{"compound": "monoclinic ZrO2", "space_group": "P21/c", "system": "Hf on Zr's site, charge 0, atom: Zr with 7 O at 2.05 to 2.28 Å, 3.9 Å from the defect", "method": "PBEsol ΔSCF on r2SCAN geometries", "remark": "such values missed their lab check, which had only other elements", "Zr 3d XPS chemical shift relative to the defect-free host [eV]": -0.01}